First-principles data

[r²SCAN] V6C5 [P3112], dilute Al solute (remark: it replaces V): heat of solution at saturation = 1.12 eV, change of volume = 0.7 Å³ per solute atom
[r²SCAN] Mn3Al9Si [P63/mmc, #194], P as a dilute alloying solute (remark: it replaces Si): heat of solution at saturation = 1.22 eV, change of volume = -2.9 Å³ per solute atom
[r²SCAN] Ba2ZrRuO6 [Fm-3m, #225], Si as a dilute alloying solute (remark: it replaces Ru): heat of solution at saturation = 1.73 eV, change of volume = -10.9 Å³ per solute atom
[r²SCAN] CaZn2 [P63/mmc, #194], Mo as a dilute alloying solute (remark: it replaces Zn): heat of solution at saturation = 1.61 eV, change of volume = 3.8 Å³ per solute atom, solute moment = 1.6 μB
[r²SCAN] Mn2Co2Al7 [C2/m], dilute Y solute (remark: it replaces Al): heat of solution at saturation = 2.50 eV, change of volume = 13.7 Å³ per solute atom
[r²SCAN] NbN [Fm-3m], dilute F solute on N's site: heat of solution at saturation = 1.40 eV, change of volume = 7.5 Å³ per solute atom
[r²SCAN] MnPt [P4/mmm, #123], Bi as a dilute alloying solute (remark: it replaces Mn): heat of solution at saturation = 2.42 eV, change of volume = 14.7 Å³ per solute atom
[r²SCAN] NiRhP [P4/nmm, #129], Sr as a dilute alloying solute (remark: it replaces Rh): heat of solution at saturation = 4.63 eV, change of volume = 17.5 Å³ per solute atom